| Formula | Symmetry | Method | Lowest optical phonon at the zone centre (negative if imaginary) [cm⁻¹] |
|---|---|---|---|
| Sn₇SSe₅Te | R3m, rhombohedral | DFT (PBEsol) | 28.71 |